Calculations on PdPtAgGa (I4/mmm) ((001) in-plane biaxial strain of +1%) with r²SCAN+D3(BJ)+SOC yield a volume of 15.1 Å³ per atom.